r2SCAN predicts that LaYGaGe (Amm2) has a shear modulus of 45.6 GPa, a Young's modulus of 112 GPa, a Poisson ratio of 0.22, a density of 6.03 g/cm³, a hydrostatic bulk modulus of 67.5 GPa and a universal anisotropy index of 0.29.

r2SCAN predicts that La$_{2}$NbO$_{5}$ (I4/m) has a shear modulus of 55.1 GPa, a Young's modulus of 145 GPa, a Poisson ratio of 0.31, a density of 5.99 g/cm³, a hydrostatic bulk modulus of 128 GPa and a universal anisotropy index of 0.57.

r2SCAN gives Sc4SnGeN2 (P-6m2) a shear modulus of 84.2 GPa, a Young's modulus of 206 GPa, a Poisson ratio of 0.22, a density of 5.13 g/cm³, a hydrostatic bulk modulus of 124 GPa and a universal anisotropy index of 0.01.

r2SCAN+rVV10 predicts that C30H28Co2N6O10 (P-1) has a shear modulus of 10.1 GPa, a Young's modulus of 26.8 GPa, a Poisson ratio of 0.33, a density of 1.77 g/cm³, a hydrostatic bulk modulus of 22.1 GPa and a universal anisotropy index of 4.5.

r2SCAN+rVV10 predicts that LaRhTe (F$\bar{4}$3m) has a shear modulus of 35.1 GPa, a Young's modulus of 93.9 GPa, a Poisson ratio of 0.34, a density of 8.12 g/cm³, a hydrostatic bulk modulus of 96.7 GPa and a universal anisotropy index of 1.1.

Experimentally, FeCl3 (molysite, R-3) has a density of 2.9 g/cm³ (measured specific gravity). r2SCAN+U+rVV10 predicts that FeCl$_{3}$ (P312) has a shear modulus of 11.2 GPa, a Young's modulus of 28.2 GPa, a Poisson ratio of 0.26, a density of 2.91 g/cm³, a hydrostatic bulk modulus of 17.6 GPa and a universal anisotropy index of 3.4.

r2SCAN predicts that Ba$_{6}$Ti$_{5}$OS$_{15}$ (C222$_{1}$) has a shear modulus of 26.9 GPa, a Young's modulus of 68.6 GPa, a Poisson ratio of 0.28, a density of 4.08 g/cm³, a hydrostatic bulk modulus of 50.9 GPa and a universal anisotropy index of 0.28.

r2SCAN predicts that Ni$_{5}$PtSn$_{2}$ (I4/mmm) has a shear modulus of 86.7 GPa, a Young's modulus of 226 GPa, a Poisson ratio of 0.30, a density of 11.3 g/cm³, a hydrostatic bulk modulus of 192 GPa and a universal anisotropy index of 0.26.

r2SCAN gives TiMnCoGa (F$\bar{4}$3m) a shear modulus of 50.2 GPa, a Young's modulus of 134 GPa, a Poisson ratio of 0.33, a density of 7.12 g/cm³, a hydrostatic bulk modulus of 131 GPa and a universal anisotropy index of 4.6.

r2SCAN predicts that CaRh$_{3}$Ge$_{2}$ (P6/mmm) has a shear modulus of 81.4 GPa, a Young's modulus of 207 GPa, a Poisson ratio of 0.27, a density of 8.03 g/cm³, a hydrostatic bulk modulus of 148 GPa and a universal anisotropy index of 0.10.

r2SCAN predicts that η-W$_{4}$Ni$_{2}$C has a shear modulus of 154 GPa, a Young's modulus of 401 GPa, a Poisson ratio of 0.30, a density of 16.2 g/cm³, a hydrostatic bulk modulus of 329 GPa and a universal anisotropy index of 0.03.

r2SCAN predicts that La$_{2}$Pt$_{4}$InSi$_{3}$ (P$\bar{4}$m2) has a shear modulus of 42.7 GPa, a Young's modulus of 116 GPa, a Poisson ratio of 0.36, a density of 10.8 g/cm³, a hydrostatic bulk modulus of 141 GPa and a universal anisotropy index of 0.62.

r2SCAN predicts that double perovskite NaLa$_{2}$IrO$_{6}$ has a shear modulus of 50.4 GPa, a Young's modulus of 132 GPa, a Poisson ratio of 0.31, a density of 7.31 g/cm³, a hydrostatic bulk modulus of 114 GPa and a universal anisotropy index of 0.56.

r2SCAN predicts that Fe$_{2}$Ge$_{3}$ (Pcca) has a shear modulus of 73.8 GPa, a Young's modulus of 180 GPa, a Poisson ratio of 0.22, a density of 7.82 g/cm³, a hydrostatic bulk modulus of 108 GPa and a universal anisotropy index of 0.29.

r2SCAN predicts that CaYNi$_{4}$Si$_{4}$ (P4/mmm) has a shear modulus of 71.8 GPa, a Young's modulus of 182 GPa, a Poisson ratio of 0.27, a density of 5.29 g/cm³, a hydrostatic bulk modulus of 129 GPa and a universal anisotropy index of 0.21.

r2SCAN gives Mn3Rh4Si (I4/mmm) a shear modulus of 97.8 GPa, a Young's modulus of 251 GPa, a Poisson ratio of 0.28, a density of 9.28 g/cm³, a hydrostatic bulk modulus of 194 GPa and a universal anisotropy index of 0.08.

r2SCAN gives Y$_{6}$Mg$_{23}$Sb (Fm$\bar{3}$m) a shear modulus of 21.0 GPa, a Young's modulus of 54.5 GPa, a Poisson ratio of 0.30, a density of 2.73 g/cm³, a hydrostatic bulk modulus of 44.6 GPa and a universal anisotropy index of 2.4.

r2SCAN predicts that BaCuTeO6 (P312) has a shear modulus of 40.1 GPa, a Young's modulus of 105 GPa, a Poisson ratio of 0.31, a density of 5.32 g/cm³, a hydrostatic bulk modulus of 90.6 GPa and a universal anisotropy index of 0.99.

r2SCAN gives Mn$_{2}$GaV$_{2}$Se$_{8}$ (Imm2) a shear modulus of 26.8 GPa, a Young's modulus of 68.3 GPa, a Poisson ratio of 0.28, a density of 5.30 g/cm³, a hydrostatic bulk modulus of 50.6 GPa and a universal anisotropy index of 0.56.

r2SCAN gives Sc$_{2}$Mg$_{3}$ (P4/mmm) a shear modulus of 29.5 GPa, a Young's modulus of 73.6 GPa, a Poisson ratio of 0.25, a density of 2.34 g/cm³, a hydrostatic bulk modulus of 48.9 GPa and a universal anisotropy index of 3.7.

r2SCAN gives ordered Sr$_{0.5}$Ca$_{0.5}$Ga (Amm2) a shear modulus of 21.3 GPa, a Young's modulus of 53.3 GPa, a Poisson ratio of 0.25, a density of 3.83 g/cm³, a hydrostatic bulk modulus of 34.5 GPa and a universal anisotropy index of 1.1.

r2SCAN predicts that Ti$_{16}$C$_{5}$N$_{3}$ (Cm) has a shear modulus of 84.0 GPa, a Young's modulus of 216 GPa, a Poisson ratio of 0.28, a density of 4.67 g/cm³, a hydrostatic bulk modulus of 166 GPa and a universal anisotropy index of 0.33.

r2SCAN gives Ta$_{2}$Nb$_{3}$Al (Cmmm) a shear modulus of 50.0 GPa, a Young's modulus of 137 GPa, a Poisson ratio of 0.37, a density of 10.5 g/cm³, a hydrostatic bulk modulus of 176 GPa and a universal anisotropy index of 0.82.

r2SCAN predicts that ZrAlSb$_{2}$ (Amm2) has a shear modulus of 50.2 GPa, a Young's modulus of 125 GPa, a Poisson ratio of 0.24, a density of 6.53 g/cm³, a hydrostatic bulk modulus of 81.4 GPa and a universal anisotropy index of 0.59.

r2SCAN+rVV10 predicts that C$_{18}$H$_{28}$FeN$_{14}$O$_{2}$Se$_{2}$ (P$\bar{1}$) has a shear modulus of 7.6 GPa, a Young's modulus of 19.8 GPa, a Poisson ratio of 0.31, a density of 1.84 g/cm³, a hydrostatic bulk modulus of 17.3 GPa and a universal anisotropy index of 3.0.

r2SCAN gives Ti$_{4}$Fe$_{3}$Ru (P4/mmm) a shear modulus of 115 GPa, a Young's modulus of 293 GPa, a Poisson ratio of 0.27, a density of 7.26 g/cm³, a hydrostatic bulk modulus of 211 GPa and a universal anisotropy index of 0.42.

r2SCAN+rVV10 predicts that C$_{12}$H$_{12}$AgK$_{5}$N$_{2}$O$_{22}$S$_{4}$ (P$\bar{1}$) has a shear modulus of 13.2 GPa, a Young's modulus of 34.6 GPa, a Poisson ratio of 0.31, a density of 2.41 g/cm³, a hydrostatic bulk modulus of 27.9 GPa and a universal anisotropy index of 1.2.

r2SCAN predicts that double perovskite Ba$_{2}$YSbO$_{6}$ has a shear modulus of 86.3 GPa, a Young's modulus of 216 GPa, a Poisson ratio of 0.25, a density of 6.44 g/cm³, a hydrostatic bulk modulus of 144 GPa and a universal anisotropy index of 0.11.

r2SCAN gives CuY2B4O10 (P21/c, No. 14) a shear modulus of 115 GPa, a Young's modulus of 291 GPa, a Poisson ratio of 0.26, a density of 4.78 g/cm³, a hydrostatic bulk modulus of 199 GPa and a universal anisotropy index of 0.09.

r2SCAN gives Rh3ZnB (P63/mmc) a shear modulus of 42.0 GPa, a Young's modulus of 118 GPa, a Poisson ratio of 0.40, a density of 10 g/cm³, a hydrostatic bulk modulus of 201 GPa and a universal anisotropy index of 0.41.

r2SCAN gives ScMgZn (P63/mmc) a shear modulus of 37.7 GPa, a Young's modulus of 94.9 GPa, a Poisson ratio of 0.26, a density of 3.87 g/cm³, a hydrostatic bulk modulus of 65.2 GPa and a universal anisotropy index of 0.56.

In experiments on TaCl4 (C2/m), the density is 4.35 g/cm³ (monoclinic). r2SCAN+rVV10 predicts that TaCl$_{4}$ (C2/m) has a shear modulus of 11.2 GPa, a Young's modulus of 28.4 GPa, a Poisson ratio of 0.26, a density of 4.43 g/cm³, a hydrostatic bulk modulus of 16.7 GPa and a universal anisotropy index of 3.4.